Computed values

MoPt2Cu (space group P4/mmm), Re substituting for Mo, 1 in 8
functional: r2SCAN+SOC
mean density of states in a window of roughly ±0.4 eV centred on EF: 0.537 states/eV per atom

Sr2PtPd3Ga4 (space group P-4m2), neutral V_Ga (site 3 of 3), cell size N_atoms = 30
functional: GGA-PBEsol
mean density of states in a window of roughly ±0.4 eV centred on EF: 0.466 states/eV per atom

Nb6NiAu (space group Pm-3)
functional: AM05
mean density of states in a window of roughly ±0.4 eV centred on EF: 1.186 states/eV per atom

Mo4CdGeC2 (space group Amm2)
functional: r2SCAN+rVV10
mean density of states in a window of roughly ±0.4 eV centred on EF: 0.499 states/eV per atom

CaRuFeSi2 (space group I-4m2), Ni_Fe, site fraction 1/5
functional: GGA-PBEsol
mean density of states in a window of roughly ±0.4 eV centred on EF: 0.676 states/eV per atom
spin polarization ratio near the Fermi energy: -22.17 %
total magnetization of the cell: 2.793 Bohr magnetons
largest atomic spin magnetic moment: 0.727 Bohr magnetons

V6IrAl (space group Pm-3), neutral H_i, cell size N_atoms = 32
functional: GGA-PBEsol
mean density of states in a window of roughly ±0.4 eV centred on EF: 0.948 states/eV per atom

CoPt4Ni2Cu (space group P4mm), Mn_Ni (site 2 of 2), Mn doping level: 12.5%
functional: r²SCAN
mean density of states in a window of roughly ±0.4 eV centred on EF: 0.848 states/eV per atom
spin polarization ratio near the Fermi energy: -46.21 %
total magnetization of the cell: 23.35 Bohr magnetons
largest atomic spin magnetic moment: 3.809 Bohr magnetons

La3YSb3Bi (space group Immm)
functional: HSE
remark: doubtful: the average over energy may be far from the value at the Fermi level itself, and can even change the other way
mean density of states in a window of roughly ±0.4 eV centred on EF: 0.093 states/eV per atom

CaZnIn (space group P31m), neutral V_Zn, cell size N_atoms = 27
functional: r²SCAN
mean density of states in a window of roughly ±0.4 eV centred on EF: 0.494 states/eV per atom

LaRu2Sb2 (space group Cmme), Pt_Ru (5-fold site), site fraction 1/12
functional: DFT-LDA
mean density of states in a window of roughly ±0.4 eV centred on EF: 0.616 states/eV per atom

W3VS5Se3 (space group P3m1), neutral v_W (site 2 of 3), cell size N_atoms = 36
functional: r²SCAN
mean density of states in a window of roughly ±0.4 eV centred on EF: 0.134 states/eV per atom
spin polarization ratio near the Fermi energy: -25.88 %
total magnetization of the cell: 2.961 Bohr magnetons
largest atomic spin magnetic moment: 0.979 Bohr magnetons

NiIn3 (space group P42/mnm)
functional: vdW-DF-cx
mean density of states in a window of roughly ±0.4 eV centred on EF: 0.472 states/eV per atom

ScTiCu4GaAl (space group P4/mmm), Zn_Cu, site fraction 1/16
functional: SOGGA
mean density of states in a window of roughly ±0.4 eV centred on EF: 0.324 states/eV per atom

Y2Co2Zn (space group P4/mbm), neutral V_Co, cell size N_atoms = 30
functional: rMS-RPBEl
mean density of states in a window of roughly ±0.4 eV centred on EF: 0.796 states/eV per atom
spin polarization ratio near the Fermi energy: -19.27 %
total magnetization of the cell: 6.795 Bohr magnetons
largest atomic spin magnetic moment: 0.931 Bohr magnetons

L12 TiIr3 (space group Pm-3m), La substituting for Ti, 1 in 8
functional: GGA-PBEsol
mean density of states in a window of roughly ±0.4 eV centred on EF: 0.762 states/eV per atom

RhPd3As8 (space group R-3), Au_Pd, site fraction 1/6
functional: optB88-vdW
mean density of states in a window of roughly ±0.4 eV centred on EF: 0.286 states/eV per atom

LaPt2Al3 (space group P6/mmm)
functional: HSE12
mean density of states in a window of roughly ±0.4 eV centred on EF: 0.389 states/eV per atom

LaPdNi3B (space group P6/mmm)
functional: DFT-LDA
mean density of states in a window of roughly ±0.4 eV centred on EF: 0.463 states/eV per atom

ScCuIn (space group P31m)
functional: GGA-PBEsol
mean density of states in a window of roughly ±0.4 eV centred on EF: 0.488 states/eV per atom

Cr3Ni (space group Pm-3n), Au_Ni, site fraction 1/8
functional: GGA-PBEsol
mean density of states in a window of roughly ±0.4 eV centred on EF: 1.342 states/eV per atom

Hf2ZrC2 (space group R-3m)
functional: GGA-PBEsol
mean density of states in a window of roughly ±0.4 eV centred on EF: 0.481 states/eV per atom

Ca2RhAl3 (space group R-3m), La_Ca, site fraction 1/8
functional: r2SCAN+SOC
mean density of states in a window of roughly ±0.4 eV centred on EF: 0.488 states/eV per atom

Hf2Ni3Cu4 (space group C2/m)
functional: r2SCAN+rVV10
mean density of states in a window of roughly ±0.4 eV centred on EF: 0.497 states/eV per atom

lanthanum cobalt manganite (space group R-3), In_Mn, site fraction 1/4
functional: GGA-PBEsol
mean density of states in a window of roughly ±0.4 eV centred on EF: 0.344 states/eV per atom
spin polarization ratio near the Fermi energy: -3.15 %
total magnetization of the cell: 12.01 Bohr magnetons
largest atomic spin magnetic moment: 2.799 Bohr magnetons

V6RhCo (space group Pm-3), neutral v_Co, cell size N_atoms = 32
functional: HISS
mean density of states in a window of roughly ±0.4 eV centred on EF: 0.561 states/eV per atom

Hf5Ga2Sb (space group Fmmm), neutral V_Ga, cell size N_atoms = 32
functional: GGA-PBEsol
mean density of states in a window of roughly ±0.4 eV centred on EF: 0.947 states/eV per atom

FeCoAl2 (space group I41/amd), Ni_Fe, Ni doping level: 25%
functional: DFT-LDA
mean density of states in a window of roughly ±0.4 eV centred on EF: 0.702 states/eV per atom
total magnetization of the cell: 0.000 Bohr magnetons
largest atomic spin magnetic moment: 0.000 Bohr magnetons

RhPtNiAl3 (space group P4mm)
functional: r²SCAN
mean density of states in a window of roughly ±0.4 eV centred on EF: 0.370 states/eV per atom

Ba2AuSb (space group P4/mmm)
functional: vdW-DF3-opt1
mean density of states in a window of roughly ±0.4 eV centred on EF: 0.393 states/eV per atom

Ni6InSn (space group P-6m2), neutral V_Ni (site 2 of 2), cell size N_atoms = 24
functional: HISS
mean density of states in a window of roughly ±0.4 eV centred on EF: 0.441 states/eV per atom

TaW2Mo3 (space group P4/mmm), Ti_Ta, site fraction 1/4
functional: r2SCAN+SOC
mean density of states in a window of roughly ±0.4 eV centred on EF: 0.462 states/eV per atom

Hf4S5SeTe2 (space group Pm)
functional: DFT-LDA
mean density of states in a window of roughly ±0.4 eV centred on EF: 0.168 states/eV per atom